Simulation summary

SiO₂ on Si₀.₇₅Ge₀.₂₅(001) with the in-plane lattice parameter of the Si₀.₇₅Ge₀.₂₅ fixed to that of Si, Si dangling bond (backed by two Si and one Ge, a model of the Pb1 centre) near the interface, 1.0 Å into the Si0.75Ge0.25 from interface 1, total charge 0, reaction: Si• + HF → Si-F + H
functional: HISS
remark: one path at one site in one model; an end point may not be fully relaxed; the path dips below its start; not checked against measurements
energy of the initial state with respect to the neutral dangling bond plus free HF: -0.12 eV